First-principles data

* C13H11CuN3O6 (P-1): r²SCAN+rVV10 shifted to the HSE06 gap refractive index at long wavelengths 1.81, electronic permittivity 3.26, refractive index at 589 nm 1.86, birefringence at long wavelengths 0.497, birefringence at 589 nm 0.557, Abbe number 22
* RbTlMgCl6 (P312): r²SCAN+rVV10 shifted to the HSE06 gap refractive index at long wavelengths 1.73, electronic permittivity 3.01, refractive index at 589 nm 1.78, birefringence at long wavelengths 0.035, birefringence at 589 nm 0.046, Abbe number 21
* orthorhombic YAg2F5 (Pnma): r²SCAN shifted to the HSE06 gap refractive index at long wavelengths 1.66, electronic permittivity 2.75, refractive index at 589 nm 1.68, birefringence at long wavelengths 0.006, birefringence at 589 nm 0.007, Abbe number 54
* ScPSe2S2 (P-1): r²SCAN+rVV10 shifted to the HSE06 gap refractive index at long wavelengths 2.57, electronic permittivity 6.58, refractive index at 589 nm 2.77, birefringence at long wavelengths 0.257, birefringence at 589 nm 0.343, onset of direct absorption at 1 per μm 2.55 eV
* rhombohedral AgV2(PO4)3 (R-3c): r²SCAN+U shifted to the HSE06 gap refractive index at long wavelengths 2.00, electronic permittivity 4.01, refractive index at 589 nm 2.20, birefringence at long wavelengths 0.114, birefringence at 589 nm 0.248, onset of direct absorption at 1 per μm 2.45 eV
* monoclinic Sr6Bi2AsP (P2_1/c): r²SCAN+rVV10 shifted to the HSE06 gap refractive index at long wavelengths 2.89, electronic permittivity 8.33, refractive index at 589 nm 3.89, birefringence at long wavelengths 0.080, birefringence at 589 nm 0.186, onset of direct absorption at 1 per μm 1.27 eV
* orthorhombic Cs2GaTiS4 (Fddd): r²SCAN+rVV10 shifted to the HSE06 gap refractive index at long wavelengths 2.01, electronic permittivity 4.03, refractive index at 589 nm 2.22, birefringence at long wavelengths 0.288, birefringence at 589 nm 0.650, onset of direct absorption at 1 per μm 2.19 eV
* K3HTe (Pm-3m): r²SCAN+rVV10 shifted to the HSE06 gap refractive index at long wavelengths 1.93, electronic permittivity 3.74, refractive index at 589 nm 2.03, Abbe number 13, onset of direct absorption at 1 per μm 4.11 eV, computed onset above band gap 0.21 eV